Compound; Space group; System; Functional; Remark; Result
Ti2V2CN3; Imm2, #44; -; PET-OMat-S (machine-learned potential); -; lowest zone-center optical phonon frequency (negative if imaginary) 146.7 1/cm
CsRb2MgBr5; Immm; -; PBEsol+D3(BJ); doubtful; m_h* (harmonic average over directions) 2.169 m0
RbLiZrF6; P312, #149; -; SCAN+rVV10; -; ΔE_f -3.70 eV per atom
In3Al2P3Sb2; R3m, #160; shear strain of +2.25% between the [11-20] and [0001] directions; HSE12+SOC; -; calculated bandgap energy 0.21 eV